Calculated properties

Compound & System & Method & Remark & Vertical 0-to-+1 level measured from the valence band maximum of 4H-SiC [eV] & E$_{rel}$ (q: 0 → +1, after the vertical transition) [eV] & ΔQ = (Σ m$_i$ ΔR_i²)^½ between charge states +1 and 0 [amu^½ Å] \\
\hline
H interstitial at SiO$_2$/4H-SiC interfaces on the two polar faces & 2.0 Å into the amorphous SiO2 from interface 2, the C face, (000-1), of 4H-SiC against SiO2, bonded to 1 O at charge +1, bonded to 1 C at charge -1 & HSE06 & one site in one model; a metastable level; the H stays a proton, with its electrons on the stack's own atoms; this method missed its lab check; includes rebonding & 0.01 & 1.45 & 5.6 \\